Calculated properties

A substitutional boron atom neighboring a substitutional gold atom in silicon (charge +1, spin 1/2, about C3v symmetry, nucleus: Si with 1 B at 2.06 Å and 3 Si at 2.38 to 2.39 Å, 2.06 Å from the atom with the most spin, mean of 3 alike) was studied in HSE (remark: sensitive to the k-mesh; rough, as it's sensitive to the k-mesh; the isotropic part lacks core polarization), where its eigenvalue of A(²⁹Si) closest to zero equals 13.2 MHz, its ²⁹Si hyperfine parameter A_2 (principal values ordered by magnitude) equals 15.4 MHz and its ²⁹Si A-tensor eigenvalue of greatest magnitude equals 16.8 MHz.